Simulation summary

[r2SCAN with HSE06 band edges] SrGeO3 (P-1), As on Ge's site, site 2i at 0.24 0.2 0.86, in the growth that favours it most: formation energy at the VBM for charge state +1 = -2.46 eV, formation energy at the VBM for charge state 0 = 1.46 eV, formation energy at the VBM for charge state -1 = 4.70 eV
[r2SCAN] cubic diamond (carbon), substitutional N impurity next to a substitutional S impurity: binding energy (energy cost of separating the pair) for N(C)⁺ + S(C)⁺ → (N(C)-S(C))²⁺ = 0.30 eV, binding energy (energy cost of separating the pair) for N(C)⁰ + S(C)⁺ → (N(C)-S(C))⁺ = 2.87 eV
[r2SCAN with HSE06 band edges] YB3O6 (Ibam), interstitial Y: number of singly occupied orbitals in the +3 charge state = 0.00, number of singly occupied orbitals in the +1 charge state = 0.00, number of singly occupied orbitals in the 0 charge state = 1, number of singly occupied orbitals in the -1 charge state = 0.00, number of singly occupied orbitals in the -2 charge state = 1, number of singly occupied orbitals in the -3 charge state = 0.00
[r2SCAN with HSE06 band edges] ZrO2 (Pca21), interstitial Mg, in the growth that favours it most (remark: further charges may be stable): formation energy at the VBM for charge state +2 = -4.84 eV, formation energy at the VBM for charge state +1 = -0.28 eV
[r2SCAN with HSE06 band edges] monoclinic Sr2CaWO6, La substituting for Sr, defect formation energy minimized over growth conditions (remark: further charges may be stable): formation energy at the VBM for charge state +1 = -3.74 eV, formation energy at the VBM for charge state 0 = 0.13 eV
[r2SCAN] Ag2PdO2 (Immm), neutral Pd-site vacancy, palladium chemical potential at its upper limit: defect formation energy = 1.65 eV
[r2SCAN+rVV10] Cr4GeTe8 (F-43m), (110) surface, ending in Te (out of CrTe2) over CrTe (out of CrTe2) and Cr2GeTe4: γ_surf = 0.56 J m⁻²
[r2SCAN+rVV10 with HSE06 band edges] RbPaS3 (Pm-3m), N substituting for S, defect formation energy minimized over growth conditions: formation energy at the VBM for charge state +3 = 2.56 eV, formation energy at the VBM for charge state +2 = 2.29 eV, formation energy at the VBM for charge state -1 = 2.65 eV